A Zn atom (bonded to 4 O; to 5 O without the defect; 2.54 Å from the defect) at an O vacancy (charge 0; the missing O was bonded to 1 In and 3 Zn; nearest metals Zn at 1.6 Å, Zn at 1.8 Å, In at 1.9 Å, Zn at 2.5 Å and Ga at 3.3 Å) in amorphous InGaZnO4 was studied in DFT (r2SCAN) (remark: not checked against measurements; a learned potential made the glass; with the core hole its sign may differ), where its initial-state Zn 1s binding energy relative to the average for zinc in the defect-free film equals 0.36 eV and its defect-induced initial-state shift in the Zn 1s binding energy of the same atom equals 0.39 eV.